First-principles data

WMo2 (I4/mmm, tetragonal), (001) surface plane, film 9.4 angstroms in thickness by DFT-PBEsol => E_surf 3.55 J m-2